The band of the C-H stretch of CH bonded to two C and two Ru (2 modes per cell) at the reacting site after the step RuCp2 → C10H9Ru* + H* (RuCp2 dissociates at a C-H bond of a ring) on bare Ru(0001) (1.0 nm² cell) was studied in DFT (PBEsol) (remark: such values missed their lab check in r2SCAN+rVV10; the product may have lower forms), where its harmonic band position averaged over modes with intensities as weights equals 3035 cm^-1. The band of the O-H stretch of weakly hydrogen-bonded OH bonded to two Hf (the lower in wavenumber of 2 such; one mode per cell) at the reacting site after the step O-H* + (O)2HfCl2* → (O)3HfCl* + HCl (earlier: HfCl4 binds at O-H and loses Cl as HCl, then the grafted group loses Cl as HCl to another O-H; one surface proton had also moved) on hydroxylated m-HfO2(001) surface at a bridging OH coverage of 7.6 nm⁻² (supercell cross-section 1.1 nm²) was studied in DFT (PBEsol) (remark: such values missed their lab check in r2SCAN+rVV10; the product may have lower forms), where its harmonic wavenumber equals 3463 cm^-1. The band of the skeletal bend at CH bonded to two C and Hf (mixed with the bend of CH bonded to two C and Hf; skeletal bend at Hf bonded to five C, two N and two Si; the higher in wavenumber of 2 such; one mode per cell) at the reacting site after the step HfCp(NMe2)3 → Hf(C5H5)(NMe2)2* + NMe2* on clean (100) face of silicon with p(2×2)-ordered buckled dimers (supercell cross-section 1.2 nm²) was studied in r2SCAN+rVV10 (remark: the product may have lower forms), where its harmonic wavenumber equals 860 cm^-1. Within rev-vdW-DF2, the band of the Si-O stretch of OH bonded to Ru and Si (one mode per cell) at the reacting site after the step O-H* + Ru(EtCp)(dmpd) → O-Ru(dmpd)* + EtCpH (dmpd = 2,4-dimethylpentadienyl) on (101)-oriented alpha-cristobalite SiO2 with 4.9 Q3 Si-OH surface sites per nm² (supercell cross-section 1.6 nm²) (remark: such values missed their lab check in r2SCAN+rVV10; the product may have lower forms) is found to have a harmonic wavenumber of 839 cm^-1. Within rev-vdW-DF2, the band of the bend of NH bonded to three Al (the higher in wavenumber of 2 such; one mode per cell) at the reacting site before the step O-H* + HfCl4 → O-HfCl3* + HCl on OH/H-terminated AlN(10-10) (one OH on each surface Al, one H on each surface N) (supercell cross-section 0.9 nm²) is found to have a harmonic wavenumber of 975 cm^-1. Within RPBE at r2SCAN's lattice, the titanium–carbon complex (Ti_Si–C_i) in 4H-silicon carbide (4H polytype, charge -1, Cs symmetry, local vibrational mode: the highest of 3, an asymmetric C-C-Si stretch) is found to have a harmonic wavenumber of 1442 cm^-1. Within rev-vdW-DF2, the band of the rock of NH2 bonded to Si (6 modes per cell) at the reacting site before the step N-H* + HfCl4 → N-HfCl3* + HCl on β-Si3N4(10-10) covered with NH2 (4.5 nm⁻²) and NH (4.5 nm⁻²) (supercell cross-section 1.3 nm²) (remark: such values missed their lab check in r2SCAN+rVV10) is found to have a harmonic band position averaged over modes with intensities as weights of 930 cm^-1. Within DFT (PBEsol), the band of the symmetric As-H stretch of AsH2 bonded to Ge (one mode per cell) at the reacting site after the step AsH3(g) → AsH2* + H* (at the two atoms of one dimer (bare Ge and bare Ge)) on clean 2×1-reconstructed Ge(001) surface (supercell cross-section 2.6 nm²) (remark: the product may have lower forms) is found to have a harmonic wavenumber of 2054 cm^-1. Within DFT (PBEsol), the band of the wag of CH2 bonded to C and N (mixed with the umbrella of CH3 bonded to C; 2 modes per cell) at the reacting site before the step O-SiH2(NEt2)* + H2O → O-SiH2(OH)* + HNEt2 (earlier: SiH2(NEt2)2 binds at O-H and loses NEt2 as HNEt2) on amorphous InGaZnO4 with a surface OH density of 6.9 nm⁻² (supercell cross-section 1.2 nm²) (remark: such values missed their lab check in r2SCAN+rVV10; one small patch, and a learned potential made the glass) is found to have a harmonic band position averaged over modes with intensities as weights of 1341 cm^-1. The nitrogen–nitrogen complex (N_i–N_i) in wurtzite gallium nitride (P63mc) (charge 0, C1 symmetry, local vibrational mode: the 2nd highest of 7 found about its light atoms, mainly a stretch of N-N) was studied in PBEsol at r2SCAN's lattice, where its harmonic wavenumber equals 1198 cm^-1. The carbon–silicon complex (CO–SiZr) in monoclinic zirconium dioxide (P21/c) (charge -2, at a 4-fold site of O, C1 symmetry, local vibrational mode: the highest of 2, shared by the defect's Si and C) was studied in HSE06 at r2SCAN's lattice (remark: its lab check passed, but had no case like this; the structure may be metastable in r2SCAN), where its harmonic wavenumber equals 873 cm^-1. N on Se's site next to a vacancy of Se in zinc-blende ZnSe (F-43m) (charge -1, Cs symmetry, local vibrational mode: the 3rd highest of 4, mainly a stretch of Zn-N) was studied in r2SCAN meta-GGA (remark: the structure may be metastable in r2SCAN), where its harmonic wavenumber equals 510 cm^-1, its harmonic wavenumber for a supercell of 64 lattice sites with single-k-point sampling equals 512 cm^-1 and its harmonic vibrational frequency with the defect's ¹⁴N replaced by ¹⁵N equals 495 cm^-1. Within r2SCAN meta-GGA, Al on Zn's site next to a vacancy of Zn in wurtzite ZnO (P63mc) (charge -1, C1 symmetry, local vibrational mode: the 3rd highest of 7 found about its light atoms) (remark: its lab check passed, but had no case like this; the defect has a further local mode, which wasn't calculated) is found to have a harmonic wavenumber of 672 cm^-1. Within RPBE, N on S's site next to Nb on W's site in 2H-WS2 (P63/mmc) (2H polytype, at the measured lattice, charge 0, Cs symmetry, local vibrational mode: the highest of 5) is found to have a harmonic wavenumber of 614 cm^-1. Within RPBE at r2SCAN's lattice, the sulfur–hydrogen complex (S_N–H_i) in boron nitride (F-43m) (charge 0, C3v symmetry, local vibrational mode: the 2nd highest of 2, a bend or wag of H across its bond to B, 2-fold degenerate) is found to have a harmonic wavenumber of 1883 cm^-1. Within DFT (PBEsol), the band of the bend of OH bonded to three Al (the lower in wavenumber of 2 such; 4 modes per cell) at the reacting site before the step O-H* + HfCl4 → O-HfCl3* + HCl on surface-hydroxylated α-Al2O3(1-102) with both non-bridging (4.1 nm⁻²) and bridging (4.1 nm⁻²) OH (supercell cross-section 1.2 nm²) (remark: such values missed their lab check in r2SCAN+rVV10) is found to have a harmonic band position averaged over modes with intensities as weights of 1148 cm^-1. F on S's site next to O on S's site in 2H-MoS2 (P63/mmc) (2H polytype, at the measured lattice, charge +1, C3v symmetry, local vibrational mode: the 2nd highest of 3, 2-fold degenerate) was studied in r2SCAN meta-GGA, where its harmonic wavenumber equals 515 cm^-1 and its ω_harm (¹⁶O→¹⁸O at defect O) equals 489 cm^-1. The band of the rock of CH3 bonded to N (mixed with the antisymmetric N-C stretch of CH3 bonded to N; the 4th highest in wavenumber of 4 such; one mode per cell) at the reacting site before the step NMe2* → MeN=CH2* + H* (earlier: NMe2 is adsorbed alone) on bare Mo(110) (1.1 nm² cell) was studied in rev-vdW-DF2 (remark: such values missed their lab check in r2SCAN+rVV10), where its harmonic wavenumber equals 994 cm^-1. The band of the Si-O stretch of O bonded to three Mg and Si (mixed with the symmetric Mg-O stretch of O bonded to three Mg and Si; one mode per cell) at the reacting site after the step O-H* + SiMe3(NMe2) → O-SiMe3* + HNMe2 on hydroxylated MgO(111), with 13.1 bridging OH per nm² (supercell cross-section 0.9 nm²) was studied in r2SCAN+rVV10 (remark: such values missed their lab check in r2SCAN+rVV10; the product may have lower forms), where its harmonic wavenumber equals 972 cm^-1 and its harmonic wavenumber after deuteration (H → D) equals 945 cm^-1.